EtCp adsorbed on Ru(10-11) / rev-vdW-DF2 / total net Bader charge summed over the adsorbate atoms: -0.57 e / ΔΦ_ads at an area of 0.93 nm² per adsorbate: -1.13 eV / highest adsorbate normal-mode frequency (harmonic approximation): 3054 cm⁻¹